Simulation summary

MnGeTeO6 (space group P312, #149) was studied in r²SCAN+U, where its E above hull equals 0.0 meV/atom, its mass density equals 5.71 g/cm3 and its SOC-corrected formation energy equals -1.659 eV/atom.
Rb3CeF6 (space group P21/c, #14) was studied in r²SCAN+U, where its heat of formation equals -3.53 eV/atom.
Within HSE06, CsMgCrF6 (space group P312, #149) is found to have a maximum absolute site-projected moment within Cr spheres of 2.44 μB.
Ti6Ir5Pd (space group C2/m, #12) was studied in r2SCAN, where its mean atomic volume equals 14.9 Å3/atom.
Pd5Al (space group Pnma) was studied in r2SCAN, where its N_4d(EF) of Pd in states/(eV·Pd atom) equals 0.53 and its N_3p(EF) of Al in states/(eV·Al atom) equals 0.20.
NaSbBr2F4 (space group P42/m, #84) was studied in r2SCAN, where its mean Bader atomic volume of sodium equals 9.4 Å3, its mean Bader atomic volume of antimony equals 10.2 Å3, its mean Bader atomic volume of bromine equals 38.0 Å3 and its mean Bader atomic volume of fluorine equals 17.3 Å3.
Within r²SCAN+rVV10, copper chromium thiophosphate (space group P21/c, #14) is found to have a bulk modulus K of 38 GPa.
Within r2SCAN, CaAu8Zn4 (space group I4/mmm, #139) is found to have an interband ε2 at 0.5 eV of 86, an interband ε2 at 0.75 eV of 66, an interband ε2 at 1 eV of 53, an interband ε2 at 1.25 eV of 36, an interband ε2 at 1.5 eV of 26 and an interband ε2 at 2 eV of 14.